Calculated properties

columbite Nb₂MnO₆
functional: r2SCAN+U
largest site-resolved magnetic moment: 4.21 μ_B
volume magnetization μ0M: 0.00 T
energy change from FM to the most stable non-FM ordering: -1 meV per magnetic atom

Ti₁₅LuO₃₂ (space group No. 115)
functional: r2SCANh
remark: the magnetic order is undecided
largest site-resolved magnetic moment: 0.20 μ_B
volume magnetization μ0M: 0.02 T

V₅S₄ (space group No. 87)
functional: DFT (r2SCAN)
largest site-resolved magnetic moment: 1.36 μ_B
volume magnetization μ0M: 0.00 T
magnitude of the spin polarization at the Fermi level: 0.00 %

Mg₂₆CuSe₂₇ (space group No. 225)
functional: B3LYP
remark: the magnetic order is undecided
largest site-resolved magnetic moment: 0.25 μ_B
volume magnetization μ0M: 0.01 T

Pt₂Pd₂Co (space group No. 139)
functional: DFT (r2SCAN)
largest site-resolved magnetic moment: 2.29 μ_B
volume magnetization μ0M: 0.54 T
magnitude of the spin polarization at the Fermi level: 49 %
energy change from FM to the most stable non-FM ordering: 8 meV per magnetic atom

Ga₆Fe₆Sm (space group No. 71)
functional: DFT (r2SCAN)
remark: 4f moments left out
largest site-resolved magnetic moment: 2.49 μ_B
volume magnetization μ0M: 0.82 T
magnitude of the spin polarization at the Fermi level: 34 %
energy change from FM to the most stable non-FM ordering: 19 meV per magnetic atom

Gd₂RaO₄ (space group No. 62)
functional: DFT (r2SCAN)
largest site-resolved magnetic moment: 6.86 μ_B
volume magnetization μ0M: 0.00 T
energy change from FM to the most stable non-FM ordering: -3 meV per magnetic atom

AgUF6 (space group P42/mcm)
functional: r2SCAN+rVV10
remark: the magnetic order is undecided
largest site-resolved magnetic moment: 0.89 μ_B
volume magnetization μ0M: 0.00 T
energy change from FM to the most stable non-FM ordering: 0.0 meV per magnetic atom

Ni₂₁Ca₂B₆ (space group No. 225)
functional: DFT (r2SCAN)
remark: the magnetic order is undecided
largest site-resolved magnetic moment: 0.59 μ_B
volume magnetization μ0M: 0.00 T
magnitude of the spin polarization at the Fermi level: 0.00 %
energy change from FM to the most stable non-FM ordering: -1 meV per magnetic atom

Fe₂W₃Si₃ (space group No. 193)
functional: DFT (r2SCAN)
remark: the magnetic order is undecided
largest site-resolved magnetic moment: 2.20 μ_B
volume magnetization μ0M: 0.48 T
magnitude of the spin polarization at the Fermi level: 59 %
energy change from FM to the most stable non-FM ordering: 2 meV per magnetic atom

GaFe₇ (space group No. 123)
functional: DFT (r2SCAN)
largest site-resolved magnetic moment: 2.81 μ_B
volume magnetization μ0M: 2.20 T
magnitude of the spin polarization at the Fermi level: 39 %
energy change from FM to the most stable non-FM ordering: 87 meV per magnetic atom

FeAlB (space group Pmma)
functional: DFT (r2SCAN)
largest site-resolved magnetic moment: 1.53 μ_B
volume magnetization μ0M: 0.26 T
magnitude of the spin polarization at the Fermi level: 21 %
energy change from FM to the most stable non-FM ordering: -17 meV per magnetic atom